Formula & Symmetry & Functional & Calculated band gap [eV] & measured \\
\hline
HfZrBr4Cl2 & C2/m & r²SCAN+rVV10 & 0.00 & - \\
thallium tetrathiophosphate (Tl$_{3}$PS$_{4}$) & I-43m & DFT-HSE06 & 2.41 & Tl3PS4 (Pnma): band gap = 2.2 eV (from P K emission and absorption edges, error 0.3 eV, X-ray emission and absorption) \\